At the rev-vdW-DF2 level, HCOOH* → COOH* + H* on Mo(321) precovered with 9.0 CO/nm² (1.11 nm² cell) (remark: this method missed its lab check on clean surfaces' barriers; the layer has a lower arrangement that the search missed; the layer rearranges into a higher form than its reference, and a lower one may exist; the search may have missed a lower arrangement of the layer) shows a transition-state energy relative to that on the clean surface, both referenced to the gas phase of 0.75 eV.